Crystal; Symmetry; Case; Functional; Remark; Energy of NH3's fragments side by side in r2SCAN [eV]
Mg2Cu3Si; P6_3/mmc; (10-12) facet; DFT (r2SCAN); on (10−12), N next to Cu and Mg, H to Cu; -1.08
MnCo4Sn6; Cm; (10-1) facet; DFT (r2SCAN); on the Mn side of (10−1), N next to Co and Mn, H to Co; -1.17
cubic perovskite SrFeO3; Pm-3m; (211) facet; DFT (r2SCAN); on (211), N next to Fe, H to O; -0.93
SrNiIn4; Cmcm; (112) facet; DFT (r2SCAN); on (112), N next to Ni and Sr, H to In and Ni; -0.66